Computed values

Ga4AsP3 (P-43m) was studied in WC, where its energy of mixing from GaP and GaAs in the F-43m structure equals 5.434 meV/atom. Within revPBE, CuAu-ordered Ga₂AsP (remark: doubtful: it includes the strain energy of another functional's geometry) is found to have an energy of mixing from GaP and GaAs in the F-43m structure of 9.385 meV/atom.